Calculated properties

* α-quartz SiO2 [P3_221]: r2SCAN meta-GGA E_form -3.06 eV atom⁻¹ [experiment: formation enthalpy = -911 kJ/mol (α quartz, 298.15 K)]
* SnTiS2Se2, two-dimensional (2D) nanosheet, +3% in-plane biaxial strain: DFT (PBE) Fermi-level density of states 0.212 states/eV per atom, E_strained − E_unstrained 13.57 meV per atom, average in-plane stress σ_2D (+ tensile, − compressive) 1.784 N/m